| compound | symmetry | system | method | remark | result | experimental value |
|---|---|---|---|---|---|---|
| Hg2As3P | Cm | - | DFT-r2SCAN | - | average volume per atom 24.6 Å³/atom | - |
| orthorhombic NiRu$_{2}$SnTe$_{2}$Zr$_{3}$ | Pnma | - | a learned potential, on a structure that the potential relaxed and DFT didn't | - | mean atomic volume of the structure optimised with a machine-learned potential and not with DFT 19.91 Å³/atom; ΔE$_{f}$ with both energy and relaxation from an ML potential instead of DFT -0.685 eV/atom; ΔE$_{MLIP}$ vs. competing phases (MLIP-relaxed, not DFT-relaxed) 125 meV atom⁻¹ | - |
| orthorhombic B$_{12}$Sc$_{8}$Zn$_{3}$ | Imm2 | - | DFT-r2SCAN | the magnetic order is undecided | net magnetic moment μ 0.01 Bohr magnetons per atom | - |
| trigonal AsCdMgPZn | P3m1 | - | r2SCAN+rVV10 | - | average volume per atom 20.5 Å³/atom | - |
| tetragonal HfTe | P4/nmm | - | r2SCAN+D4 | - | net magnetic moment μ 0.00 Bohr magnetons per atom | - |
| monoclinic Al$_{2}$GaOsReSi | C2 | - | HSEsol | - | theoretical bandgap 1.40 eV | - |
| tetragonal Au$_{2}$Bi$_{4}$O$_{9}$ | P$\bar{4}$2$_{1}$c | - | DFT-r2SCAN | - | bulk elastic modulus 65 GPa | - |
| orthorhombic GaPt$_{3}$Zn$_{2}$ (301) surface | Pmmm | - | r2SCAN+rVV10 | - | electron work function 5.04 eV | - |
| orthorhombic B$_{4}$O$_{8}$Si | Pmn2$_{1}$ | - | DFT-r2SCAN | - | crystallographic density D$_{x}$ 2.73 g/cm3; E$_{coh}$ per atom 6.59 eV/atom | - |
| NaNbTe2(10-13) surface | P6_3/mmc, #194 | - | r2SCAN+rVV10 | perhaps lowered by a distortion | E$_{surf}$ 0.50 J/m^2 | - |
| tetragonal MgSb$_{2}$ | I4$_{1}$22 | temperature: 300, bands: hse06, carriers: electrons, doping: 19 | strained cells' stresses (r2SCAN+rVV10) | - | P-wave modulus M as provided to AMSET 53 GPa | - |
| Ag2MgIn4Te4Se4 | P-42m | - | r2SCAN+D4 | - | bulk elastic modulus 36 GPa | - |
| tetragonal Al$_{2}$GeS | I$\bar{4}$2d | temperature: 300 | Boltzmann equation in PET-MAD, on a structure that the potential relaxed and DFT didn't | - | relative coherence contribution to the lattice thermal conductivity at 300 K (BTE, machine-learned potential) 1.00 %; Γ$_{4ph}$/Γ$_{total}$ of heat-carrying modes (300 K, BTE, ML potential) 11.0 %; MLIP-BTE mean free path Λ$_{50}$ at 50% thermal conductivity accumulation at 300 K 183.6 nm; 300 K lattice thermal conductivity (LTC) along a from the Peierls–Boltzmann equation using a machine-learned potential 17.20 W/mK; κ$_{lat}$ along the b axis at 300 K from the phonon Boltzmann equation with a machine-learned potential 17.20 W/mK; lattice thermal conductivity κ$_{L}$ in the c direction at 300 K from the phonon BTE with a machine learning interatomic potential 16.40 W/mK | - |
| orthorhombic Ge$_{3}$LiN$_{4}$ | Aea2 | - | r2SCAN+rVV10 | - | enthalpy of formation -0.40 eV/atom | - |
| trigonal AsMg$_{3}$P | P3m1 | temperature: 900, bands: hse06, carriers: electrons, doping: 19 | AMSET without the carriers' screening of phonons (r2SCAN's bands fitted to HSE06's, with spin-orbit coupling) | - | thermoelectric power from AMSET for 10¹⁹ electrons/cm³ at 900 K -456 μV K⁻¹; AMSET power factor at 900 K and optimal electron doping 35.1 μW/(cm K²); peak n-type thermoelectric power factor S²σ at 900 K along the most favorable axis, from AMSET 41.1 μW/(cm K²); AMSET peak σS² along the most favourable axis divided by σS² along the least favourable axis at equal n-type doping and 900 K 1.8; maximum figure of merit zT under electron doping at 900 K using an assumed lattice thermal conductivity 1.36 | - |
| hexagonal BY | P6$_{3}$/mmc | - | DFT (LDA) | - | net magnetic moment μ 0.00 Bohr magnetons per atom | - |
| triclinic Nb$_{4}$Ni$_{4}$O$_{24}$Sb$_{3}$Ta | P$\bar{1}$ | - | r2SCAN+U | - | theoretical bandgap 3.09 eV | - |
| MnF2 | C2/m | - | r2SCAN+U | the magnetic order is undecided | largest site-resolved magnetic moment 4.27 μ_B; magnetic polarization J 0.00 T; energy gain of the FM state over the most stable alternative spin configuration -12.9 meV per magnetic atom | MnF2 (rutile, P42/mnm): ordered moment = 5 μB (for Mn) |
| monoclinic Cd$_{5}$MgP$_{12}$Si$_{6}$ | Pc | - | HSEsol | - | enthalpy of formation -0.30 eV/atom | - |
| orthorhombic CaO$_{9}$PbSrZr$_{3}$ | Pnma | - | DFT-r2SCAN | - | shear modulus of elasticity 84 GPa; modulus of elasticity in tension 214 GPa | - |
| monoclinic Ag$_{2}$S$_{3}$SnTeZn | Cm | - | r2SCAN, of the electrons alone, at long wavelengths | - | birefringence Δn 0.050; index of refraction 2.836 | - |
| monoclinic NO$_{15}$W$_{6}$ | Pm | wavelength: 555, thickness: 200 | DFT-PBEsol | - | CIE a* 30; b* (yellowness/blueness) 4; chroma 30; solar-weighted absorptance of a planar surface 57 %; T$_{vis}$ (daylight, 200 nm thick film) 22 %; energy width of the hyperbolic regime 0.44 eV | - |
| tetragonal Hf$_{4}$Ir$_{4}$Li$_{6}$MgSn$_{5}$ | I$\bar{4}$ | - | DFT-r2SCAN | - | shear modulus of elasticity 64 GPa; modulus of elasticity in tension 163 GPa | - |
| hexagonal DyRe$_{2}$ | P6$_{3}$/mmc | - | DFT-r2SCAN | - | shear modulus of elasticity 51 GPa; modulus of elasticity in tension 143 GPa | - |
| cubic C$_{4}$Ta$_{3}$Ti | Pm$\bar{3}$m | - | r2SCAN, from the Fermi surface | - | mean plasma frequency 7.21 eV | - |
| rhombohedral Li$_{4}$MgP$_{3}$Y | R3m | - | r2SCAN+rVV10 | - | average volume per atom 16.7 Å³/atom | - |
| ZnBeS2 | Pmn21 | - | DFT-r2SCAN | - | net magnetic moment μ 0.00 Bohr magnetons per atom | - |
| triclinic Al$_{4}$Cu$_{4}$P$_{12}$Se$_{4}$Si$_{7}$ | P1 | - | DFT-HSE06 | - | average volume per atom 19.4 Å³/atom | - |
| tetragonal GePd$_{4}$Rh$_{4}$ | I4/mmm | - | DFT-r2SCAN | - | crystallographic density D$_{x}$ 11.76 g/cm3; ΔE vs. competing phases 152 meV atom⁻¹; E$_{coh}$ per atom 4.72 eV/atom; total DOS at the Fermi energy 1.14 per eV per atom | - |
| cubic GeHgSr$_{2}$ | Fm$\bar{3}$m | temperature: 300 | DFT-r2SCAN | - | κ$_{L}$ along the highest-κ direction at 300 K (r2SCAN, BTE) 0.94 W/mK; direction-averaged phonon thermal conductivity of the isotopically pure crystal at 300 K from the Boltzmann transport equation with r2SCAN 0.94 W/mK; proportion of the scattering of heat-conducting phonons due to four-phonon processes at 300 K with the r²SCAN meta-GGA 12 %; phonon MFP at 50% of cumulative κ$_{L}$ at 300 K from the Boltzmann transport equation with r2SCAN 3.7 nm; lattice thermal conductivity κ$_{a}$ at 300 K from r2SCAN BTE calculations 0.94 W/mK; r2SCAN lattice thermal conductivity κ$_{L}$ in the b direction at 300 K from the phonon Boltzmann equation 0.94 W/mK | - |
| hexagonal InN$_{2}$Y$_{3}$ | P6$_{3}$/mmc | - | DFT-r2SCAN | - | r2SCAN resistivity of a square wire of width 8 nm at 300 K, including any spin-orbit correction 35.9 uOhm cm; r2SCAN Drude scattering time τ of electrons at 300 K, including any SOC correction 9.2 fs; r2SCAN Ziman electron-phonon resistivity at 77 K, SOC-corrected where applicable 6.90 uOhm cm; r²SCAN intraband plasma frequency with spin-orbit coupling correction, if any 3.89 eV; phonon-limited (1/ρ)(dρ/dT) at T = 300 K 0.360 % per K; resistivity along the most resistive direction divided by that along the least resistive (r²SCAN, any spin-orbit correction included) 16.02 | - |
| orthorhombic BCNb$_{2}$ | Cmcm | - | DFT-r2SCAN | - | average volume per atom 11.5 Å³/atom | - |